Calculated properties

SevenNet-l3i5 (machine-learned potential) run on V8Ir (I4/mmm), (110) surface, 12.6 Å film finished: specific surface energy = 2.39 J/m^2
SevenNet-0 (machine-learned potential) run on Fe2O3Pr2Se2(100) surface (I4/mmm, no. 139), 3.9 Å film finished: specific surface energy = 0.67 J/m^2
PBEsol run on Mo2Ta5(0001) surface (R-3m, no. 166), 13.0 Å film finished: specific surface energy = 3.51 J/m^2
PBEsol run on Cl6LaRb3(010) surface (C2/m, no. 12), 12.0 Å film finished: specific surface energy = 0.15 J/m^2
MS2 run on Li2TlAsI6 (R-3), (10-10) surface, 8.3 Å film (remark: doubtful: it includes the strain energy of another functional's geometry) finished: specific surface energy = 0.11 J/m^2
PBEsol run on Ni2Sn3 (P63/mmc), (0001) surface, 12.4 Å film finished: specific surface energy = 0.95 J/m^2
PBEsol run on CHf4N3(10-10) surface (P-3m1, no. 164), 8.2 Å film finished: specific surface energy = 2.61 J/m^2
r²SCAN run on OsSi3Th(100) surface (I4mm, no. 107), 12.6 Å film finished: specific surface energy = 1.60 J/m^2